Calculated properties

We ran ωB97X-D3(BJ) on gaseous [(ZnBr2)2]⁻ (doublet, rearranged, anion of: zinc dibromide dimer) and found that its minimum Hirshfeld charge on a single Zn atom is 0.08 e, its most positive Zn net atomic charge by Hirshfeld partitioning is 0.31 e, its minimum Hirshfeld charge on a single Br atom is -0.42 e, its most positive Br net atomic charge by Hirshfeld partitioning is -0.32 e, its minimum stockholder (Hirshfeld) spin population at an individual Zn atom is 0.01 and its highest Hirshfeld spin population among the zinc atoms is 0.79.